Calculated properties

Compound  Case  Method  Remark  Thermochemical threshold energy at 0 K [eV]
gas-phase dissociative ionization e⁻ + TiCpCl3 → TiCpCl2 + Cl⁺ + 2 e⁻  -  ωB97M-V//ωB97X-D3(BJ)  not checked against measurements  16.38
the gas-phase dissociative ionization e⁻ + Co(CO)3(NO) → Co(CO)2(NO) + CO⁺ + 2 e⁻  -  B2GP-PLYP-D3(BJ)//ωB97X-D3(BJ)  not checked against measurements  15.67
the gas-phase dissociative electron attachment e⁻ + CCl3I → CCl3 + I⁻  -  PBE0-D3(BJ)//ωB97X-D3(BJ)  not checked against measurements  -1.46
gas-phase reaction e + GeFI → GeF + I⁺ + 2e  -  r2SCAN-D4//ωB97X-D3(BJ)  not checked against measurements  13.35
gas-phase electron-impact dissociative ionization MgCl(NCO) + e⁻ → NCO⁺ + MgCl + 2e⁻  -  CCSD(T)//ωB97X-D3(BJ)  not checked against measurements  16.47
gas-phase dissociative electron attachment e⁻ + RuCp(allyl) → Ru(allyl)⁻ + Cp  -  PBE0-D3(BJ)//ωB97X-D3(BJ)  not checked against measurements; a ground state's spin is unsure; lacks the spin-orbit correction  3.91
gas-phase reaction e + CF3CH2OCF2CHF2 → CHF2CFOCH2CF3 + F⁺ + 2e  parent molecule: 1,1,2,2-tetrafluoroethyl 2,2,2-trifluoroethyl ether  r2SCAN-D4//ωB97X-D3(BJ)  -  22.61
reaction SnHCl3(g) + e⁻ → SnCl3⁺(g) + H(g) + 2e⁻  -  PBE0-D3(BJ)//ωB97X-D3(BJ)  not checked against measurements  11.49
reaction ScI2(OH)(g) + e⁻ → ScI(OH)⁺(g) + I(g) + 2e⁻  -  r2SCAN-D4//ωB97X-D3(BJ)  not checked against measurements  10.20
gas-phase dissociative ionization e⁻ + GaMe2(tBu) → GaMe(tBu) + CH3⁺ + 2 e⁻  -  ωB97M-V//ωB97X-D3(BJ)  not checked against measurements  12.93
gas-phase dissociative ionization e⁻ + ZrCp(NMe2) → ZrCp + NMe2⁺ + 2 e⁻  -  PBE0-D3(BJ)//ωB97X-D3(BJ)  not checked against measurements; a ground state's spin is unsure; the ion is taken intact, though it has a lower isomer  12.33
gas-phase ion-pair formation e⁻ + Cu(OiPr) → Cu⁻ + OiPr⁺ (rearranged) + e⁻  -  B2GP-PLYP-D3(BJ)//ωB97X-D3(BJ)  not checked against measurements  7.22
dissociative electron attachment to gas-phase Te(NCO)2 producing Te(NCO)⁻ and NCO  -  r2SCAN-D4//ωB97X-D3(BJ)  not checked against measurements  0.06
dissociative electron attachment to gas-phase Ir(SiH3)(CO)2 producing Ir(SiH3)(CO)⁻ and CO  -  PBE0-D3(BJ)//ωB97X-D3(BJ)  not checked against measurements; includes a large, rough spin-orbit shift  0.13
the gas-phase ion-pair formation e⁻ + (CF3)2CHOH → (CF3)2COH⁺ + H⁻ + e⁻  parent molecule: hexafluoroisopropanol  ωB97M-V//ωB97X-D3(BJ)  not checked against measurements  11.96
dissociative electron attachment to gas-phase IrH(PF3) producing IrH⁻ and PF3  -  CCSD(T)//ωB97X-D3(BJ)  not checked against measurements; includes a large, rough spin-orbit shift  1.02
the gas-phase dissociative ionization e⁻ + GaClI2 → GaI2⁺ + Cl + 2 e⁻  -  r2SCAN-D4//ωB97X-D3(BJ)  not checked against measurements  11.42
the gas-phase dissociative electron attachment e⁻ + Co(MeCp)(CO) → Co(CO) + MeCp⁻  -  PBE0-D3(BJ)//ωB97X-D3(BJ)  not checked against measurements  2.22
gas-phase dissociative electron attachment e⁻ + GeH2(SMe2) → GeH(SMe2)⁻ (as loosely held pieces) + H  -  B2GP-PLYP-D3(BJ)//ωB97X-D3(BJ)  not checked against measurements  2.50
O⁻ production by DEA to gas-phase HfOI with HfI as the neutral fragment  -  ωB97M-V//ωB97X-D3(BJ)  not checked against measurements  6.00
Mo⁻ formation from gaseous Mo(NH3) by electron attachment with loss of neutral NH3  -  ωB97M-V//ωB97X-D3(BJ)  not checked against measurements; a ground state's spin is unsure  -0.42
gas-phase dissociative ionization e⁻ + In(dmae) → In⁺ + dmae + 2 e⁻  dmae: 2-dimethylaminoethoxo  CCSD(T)//ωB97X-D3(BJ)  not checked against measurements  9.71
Br⁻ production by DEA to gas-phase MoCl4Br with MoCl4 as the neutral fragment  -  B2GP-PLYP-D3(BJ)//ωB97X-D3(BJ)  not checked against measurements  -1.73
gas-phase EI fragmentation HSCH2CH2SH + e⁻ → [CH2SH]⁺ + CH2SH + 2e⁻  parent molecule: 1,2-ethanedithiol  CCSD(T)//ωB97X-D3(BJ)  not checked against measurements  10.81